{"formula": "Si-O bond breaking by HF2⁻ (aqueous, SiO_xN_y cluster model Si(OSiH3)2(NH2)-OSiH3)", "case": "associative pathway, 3 additional explicit waters, etchant concentration 1 mol/L", "xc": "r2SCAN-D4/SMD//B3LYP-D4", "remark": "this method missed its lab check; the change with temperature is unreliable; probably overstates the barrier, as another protonated group would leave first", "log10 of the per-bond transition state theory rate in s⁻¹ at 80 °C in 1 M etchant": 2.9}
{"formula": "B2 MgRh", "case": "(110) surface orientation, in-plane transport direction orthogonal to [001], no grain boundaries, purely diffuse surface scattering", "xc": "r2SCAN + a Boltzmann size-effect model", "remark": "not checked against measurements; its bulk resistivity comes from a calculation that missed its lab check", "ρ_film (5 nm, 295 K) [micro-ohm cm]": 12.3, "ρ_film (10 nm, 295 K) [micro-ohm cm]": 8.55, "ρ_film (20 nm, 295 K) [micro-ohm cm]": 6.39}
{"formula": "Ta(NH)F* → TaF* + NH* on the N-terminated ε-TaN(10-11) surface", "xc": "rev-vdW-DF2", "remark": "this method puts whole depositions too far uphill", "reaction energy with each species adsorbed separately [eV]": 0.22}
{"formula": "indium(III) phosphide", "sg": "F-43m, No. 216", "case": "uniaxial strain ⊥ (100), zero transverse strain", "xc": "r2SCAN", "remark": "on a k-mesh that may miss the band edges", "theoretical E_gap (tensile strain = 33%) [eV]": 0.00, "theoretical E_gap (tensile strain = 36%) [eV]": 0.00, "theoretical E_gap (tensile strain = 39%) [eV]": 0.00, "theoretical E_gap (tensile strain = 42%) [eV]": 0.00, "theoretical E_gap (tensile strain = 45%) [eV]": 0.00}
{"formula": "hydroxylated (101) face of α-cristobalite SiO2 with 4.9 OH nm⁻² present as single silanols", "case": "band of the Si-O stretch of O bonded to Hf and Si (mixed with the Hf-O stretch of O bonded to Hf and Si; one mode per cell) at the reacting site before the step Hf-O-H* + ZrCl4 → Hf-O-ZrCl3* + HCl (earlier: HfCl4 binds at O-H and loses Cl as HCl, then H2O replaces the grafted group's Cl with OH, releasing HCl (three times)), simulation cell of 1.6 nm²", "xc": "rev-vdW-DF2", "mean length of the bonds involved in the stretch [Å]": 1.621}
{"formula": "amidine formation on Ru(0001) via Me-amd(ad) + CH3OH(ad) → HMe-amd(ad) + CH3O(ad)", "case": "HMe-amd: N,N'-dimethylacetamidine, Me-amd: N,N'-dimethylacetamidinate", "xc": "r2SCAN+rVV10//rev-vdW-DF2", "remark": "not checked against measurements", "reaction energy with each species adsorbed separately [eV]": -0.36}
{"formula": "[Zn(NH3)(H2O)5]²⁺ in aqueous solution", "case": "six-coordinate octahedral, total spin 0", "xc": "B3LYP-D4/C-PCM with no outer waters", "maximum harmonic frequency ω_max [cm⁻¹]": 3829}
{"formula": "gas-phase reaction [GeCl2]2 → 2 GeCl2", "xc": "a collision-limit estimate on CCSD(T)//PBE0-D3(BJ)", "remark": "not checked against measurements", "upper bound on log10(k∞/s⁻¹) at 200 °C": 10.8, "upper bound on log10(k∞/s⁻¹) at 300 °C": 12.1, "upper bound on log10(k∞/s⁻¹) at 400 °C": 12.9}